Computed values

formula & symmetry & case & functional & remark & result \\
\hline
elemental silicon (Si) & Fd-3m & (111)[11-2] shear with a fixed superimposed hydrostatic pressure of 8 GPa, other stresses relaxed to their hydrostatic values, stress and strain in excess of the hydrostatic preload & r²SCAN & - & distance between the Si-Si neighbours that the load stretches most (at 17.5% shear strain) 2.326 Å; distance between the Si-Si neighbours that the load stretches most (at 21% shear strain) 2.329 Å; distance between the Si-Si neighbours that the load stretches most (at 24.5% shear strain) 2.333 Å; distance between the Si-Si neighbours that the load stretches most (at 28% shear strain) 2.337 Å; distance between the Si-Si neighbours that the load stretches most (at 31.5% shear strain) 2.341 Å; distance between the Si-Si neighbours that the load stretches most (at 35% shear strain) 2.346 Å \\
tungsten silicide (WSi₂) & I4/mmm & C11b, uniaxial strain ⊥ (110), transverse lattice vectors fixed & r²SCAN & past the first instability in r2SCAN & distance between the Si-Si neighbours that the load stretches most (at 12% tensile strain) 2.873 Å; distance between the Si-Si neighbours that the load stretches most (at 15% tensile strain) 2.934 Å; distance between the Si-Si neighbours that the load stretches most (at 18% tensile strain) 2.995 Å; distance between the Si-Si neighbours that the load stretches most (at 21% tensile strain) 3.055 Å; distance between the Si-Si neighbours that the load stretches most (at 24% tensile strain) 3.116 Å; distance between the Si-Si neighbours that the load stretches most (at 27% tensile strain) 3.177 Å \\
cobalt disilicide (CoSi₂) & Fm-3m & CaF2-type, uniaxial tensile stress along [100] superimposed on a fixed hydrostatic pressure of 4 GPa, other stresses relaxed, stress and strain measured from the pressurized state & r²SCAN & run without spin, though a magnetic state lies lower at the highest stress; past the first instability in r2SCAN & distance between the Si-Si neighbours that the load stretches most (at 45% tensile strain) 3.827 Å; distance between the Si-Si neighbours that the load stretches most (at 47.5% tensile strain) 3.893 Å; distance between the Si-Si neighbours that the load stretches most (at 50% tensile strain) 3.959 Å; distance between the Si-Si neighbours that the load stretches most (at 52.5% tensile strain) 4.025 Å; distance between the Si-Si neighbours that the load stretches most (at 55% tensile strain) 4.091 Å; distance between the Si-Si neighbours that the load stretches most (at 57.5% tensile strain) 4.157 Å \\
moly disilicide (MoSi₂) & I4/mmm & C11b structure, (110)[1-11] shear at a constant hydrostatic pressure of 4 GPa, other stress components relaxed, stress and strain relative to the hydrostatic state & r²SCAN & - & distance between the Si-Si neighbours that the load stretches most (at 17.5% shear strain) 2.857 Å; distance between the Si-Si neighbours that the load stretches most (at 21% shear strain) 2.910 Å; distance between the Si-Si neighbours that the load stretches most (at 24.5% shear strain) 2.961 Å; distance between the Si-Si neighbours that the load stretches most (at 28% shear strain) 3.012 Å; distance between the Si-Si neighbours that the load stretches most (at 31.5% shear strain) 3.057 Å \\